Computed values

adsorbate-free Rh (111) facet, Cl atom (bonded to Al, and to Rh of the surface) of intact adsorbed AlMeCl2, coverage 1.01 × 10¹⁴ cm⁻² | r²SCAN on r²SCAN+rVV10 geometries | Bader effective charge of chlorine in the ground state: -0.67 e | Bader charge on core-ionised Cl, counting the hole's positive charge: -0.08 e | ΔN_Bader of the adsorbate (core-hole state minus ground state, overestimates charge transfer): 0.53
amorphous InGaZnO₄, O atom (neighbours Ga at 1.93 Å (which has 4 O), Zn at 2.01 Å (5 O), Zn at 2.06 Å (4 O), In at 2.23 Å (6 O); 3.59 Å from the defect) at an O vacancy (charge +2; the missing O was bonded to 1 In and 3 Zn; nearest metals Zn at 2.0 Å, In at 2.2 Å, Zn at 2.4 Å, Zn at 2.7 Å and Zn at 3.3 Å) | r²SCAN with a full core hole (remark: such values missed their lab check; a learned potential made the glass; includes a lasting rearrangement of the glass) | O K-edge onset energy relative to that of the same atom in the defect-free cell: 0.01 eV | O K-edge XAS centroid shift vs. the same atom in the defect-free structure: -0.03 eV
rock-salt MgO, nitrogen–hydrogen defect pair (N_O–Hᵢ), charge 0, atom: O with 6 Mg at 2.02 to 2.12 Å, 3.7 Å from the defect | PBEsol ΔSCF on r²SCAN geometries (remark: such values missed their lab check) | binding-energy shift of the O 1s photoemission peak from its position in the defect-free material: 0.10 eV
gas-phase dissociation InHEt⁺ → InH⁺ + C2H5 | ωB97M-V//ωB97X-D3(BJ) (remark: not checked against measurements) | dissociation energy (T = 0 K): 2.82 eV
CuAu-I ordered InGaAs2 [P-4m2], vacancy of In, an ordered alloy, in its lowest form at each charge | DD-r²SCAN (remark: not checked against measurements) | (0/1-) level relative to the valence band maximum: 0.07 eV | pressure coefficient of the (0/-1) charge transition level with respect to the valence band edge: -42 meV/GPa | d[E_C − ε(0/-1)]/dP: 142 meV/GPa
Pb-doped SiGe (F-43m, 6.25% of Ge sites substituted, 1.5×10²¹ cm⁻³), non-SOC calculation, ordered alloy host at its undoped r2SCAN lattice constants, periodic neutral impurity array | r2SCAN (remark: not checked against measurements) | conduction band energy at the L point with respect to the CBM in the pristine host: 0.421 eV | change with doping in the height of the L valley above the conduction band edge: 0.026 eV
a regular O atom near the interface of amorphous HfO2 on amorphous In2O3, 5.4 Å into the amorphous HfO2 from interface 1, total charge +1, reaction: O-H → H on another O, sought towards the channel's middle | HSE06 (remark: one path at one site in one model; not checked against measurements) | E_a (forward): 0.45 eV | E_a,rev: 0.80 eV | energy of the final state relative to the initial state: -0.36 eV
benzaldehyde adsorbed on bare Mo(110), coverage 0.89 per nm², intact | r²SCAN+rVV10 | surface distortion energy: 0.36 eV | deformation energy of the adsorbate: 2.40 eV | adsorbate-surface interaction energy E_int at the adsorbed geometry: -7.43 eV | nonlocal dispersion component of E_ads: -0.83 eV
bare (0001) face of ruthenium, reaction C2H3O2* + H2 → AcOH + H* at a full inhibitor layer of acetic acid (bound by AcOH → C2H3O2* + ½ H2; 7.6 per nm²), supercell area 1.57 nm², p_gas = 10 Pa | transition-state theory on r²SCAN+rVV10 (remark: this method missed its lab check on layers' densities and losses; includes a rearrangement of the surface) | log10(r_net / s⁻¹) per site at 150 °C, competing reactions neglected: -13.4 | log10(r_net / s⁻¹) per site at 250 °C, competing reactions neglected: -10.0 | log10(r_net / s⁻¹) per site at 350 °C, competing reactions neglected: -8.0 | log10(r_net / s⁻¹) per site at 450 °C, competing reactions neglected: -6.5
single Co adatom on 1 ML pseudomorphic Co/Cu(100) | transition-state theory on r²SCAN+rVV10 with PBEsol's prefactor (remark: not checked against measurements; the added element's arrangement is assumed) | surface-diffusion hop rate per path, lowest-barrier direction, 25 °C: 2.6 s⁻¹ | surface-diffusion hop rate per path, lowest-barrier direction, 100 °C: 700 s⁻¹ | surface-diffusion hop rate per path, lowest-barrier direction, 250 °C: 410000 s⁻¹ | surface-diffusion hop rate per path, lowest-barrier direction, 400 °C: 1.4e+07 s⁻¹
reaction [Ga(C₃H₄N₂)(H₂O)₅]³⁺ + C₃H₄N₂ ⇌ [Ga(C₃H₄N₂)₂(H₂O)₄]³⁺ + H₂O in aqueous solution, ligand, in any protonation state: pyrazole | r²SCAN-D4/SMD//B3LYP-D4 with 12 explicit outer waters (remark: the same calculation in ωB97M-V/SMD missed its lab check; the method's mean absolute error on like measurements is 1.9 log units) | log10 of the complex formation constant at 25 °C: 2.8
Si0.5Ge0.5(100)-(2×1), with one Cl on each dimer atom, recoil ejection of SiCl from the surface, kick along the outward normal to the group SiCl as a whole, which has 3 Si-Ge bonds to the surface and whose Si lies 2.03 Å below the highest atom, 1.22 nm² cell at 0 K, one trajectory after a recoil of 7.69 eV | r²SCAN molecular dynamics | max. SiCl restoring force: 4.25 eV/Å | SiCl height relative to its initial position at maximum force: 1.07 Å | SiCl exit angle relative to the normal as it clears the surface: 15 ° | lateral center-of-mass kinetic energy of SiCl upon detachment from the surface: 0.06 eV | ro-vibrational KE of SiCl upon detachment from the surface: 0.21 eV | slab kinetic energy as SiCl clears the surface: 0.53 eV
(100)-oriented TiC with a clean surface, etch step HF(g) → F (on 1 Ti) + H (on 1 C) (HF breaking its H-F bond), cell area 1.21 nm² | r²SCAN+rVV10 | interatomic F-H distance in the activated complex (bond cleaved by the reaction): 1.11 Å | lower bound on the imaginary frequency of the transition state: 536 cm^-1
R3m-phase InGaZnO₄ doped on the Zn site at Si/(Si + Zn) = 25 at.% (3.1×10²¹ Si atoms/cm³), layered Ga/Zn ordering, periodically repeated neutral impurities, r2SCAN lattice of the pure host crystal, spin-orbit coupling not included | r2SCAN (remark: not checked against measurements) | Ω_cell × rms electron–dopant matrix element M_kk′ for k and k′ 1.12 Å⁻¹ apart at 2.69 eV from the band edge: 13 eV Å³
polar Pca2₁ phase of HfO₂ with 6.25 cat.% Al and compensating vacancies on 1.56% of O sites, on a (001) polar-phase template at -1% epitaxial strain, in its own energetically favored orientation, one Hf₃₀Al₂O₆₃ quasirandom configuration | HSE06 on r²SCAN+rVV10 geometries (remark: not checked against measurements) | ΔE_HOMO relative to the polar Pca2_1 film, aligned at the anions: 0.00 eV | CBM relative to the polar Pca21 film's CBM, anion-aligned: 0.00 eV
B2 PdCa, r2SCAN-optimized geometry | LAK + Boltzmann transport with a constant mean free path (remark: not checked against measurements) | orbital MR (B ⊥ I, Bλ = 100 T nm, three-axis average): 1.1 % | orbital MR (B ⊥ I, Bλ = 1000 T nm, three-axis average): 38 % | orbital LMR at B × MFP = 100 T nm (mean of three axes): 0.048 % | orbital LMR at B × MFP = 1000 T nm (mean of three axes): 0.59 %